DFT results

1. uncovered (110) face of molybdenum, surface Mo atom (bonded to 10 Mo, and to N of the adsorbate; 0.1 Å above the adsorbate-free surface's top heavy atom; one of 2 alike) beside intact adsorbed imidazole, adsorbate coverage of 0.89 per nm²: r²SCAN on r²SCAN+rVV10 geometries Bader charge of Mo (ground state) 0.27 e, Bader charge of Mo (with the core hole, counting its charge) -0.17 e